DFT results

| Crystal | System | Functional | Shortest N(adsorbate)-Ni(surface) bond length [angstrom] | Largest change in d(N–N) from the free to the adsorbed molecule [angstrom] |
|---|---|---|---|---|
| N2 adsorbate on the clean (111) surface of nickel | coverage 1.20 per nm², intact | r2SCAN+rVV10 | 1.81 | 0.016 |